First-principles data

Within LDA, a (100)-oriented film of Sc₅HfN₄ (about 13 Å thick (on the ordered crystal's own axes), with Al for the outermost Sc) is found to have a N(E) within ~0.2 eV of E_F of 0.476 states/eV per atom. Be_Cu (5-fold site) in alpha-copper(II) orthovanadate (P-1) (1 in 6) was studied in PBEsol+DMFT, where its largest long-lived d-shell local moment in the paramagnetic state equals 0.907 μ_B and its largest instantaneous d-electron local moment equals 0.975 μ_B. Cs_Rb in orthorhombic Rb₂Ag₂HfS₄ (C222) (1 in 8) was studied in r2SCAN, where its computed widest DOS gap near the Fermi level E_F equals 2.328 eV and its computed E_gap (HOMO-LUMO) equals 2.328 eV. orthorhombic Ru₂CoPtAl₄ (Cmmm) was studied in PBEsol+DMFT, where its largest long-lived d-shell local moment in the paramagnetic state equals 0.239 μ_B and its largest instantaneous d-electron local moment equals 1.360 μ_B.